elemental silver, film, in (0001) orientation,, about 7 Å thick, with Au for the outermost Ag by DFT-PBEsol => vacuum work function 5.0 eV